Density: theory against experiment

YBe13 (Fm-3c). Calculations give 2.59 g/cm³ with r²SCAN. Measurements give 2.56 g/cm³ and 2.55 g/cm³ (X-ray density).

lautarite (Ca(IO3)2). Calculations give 4.56 g/cm³ with r²SCAN. In the lab it is 4.519 g/cm³ (monoclinic, 288 K) and 4.52 g/cm³.

PrSi (Pnma). Calculations give 5.66 g/cm³ with r²SCAN. Measurements give 5.84 g/cm³ (FeB type, X-ray density).

NaH2PO4·2H2O (P212121). Calculations give 1.96 g/cm³ with r²SCAN. In the lab it is 1.91 g/cm³ (orthorhombic, 298 K), 1.9 g/cm³ and 1.915 g/cm³ (orthorhombic).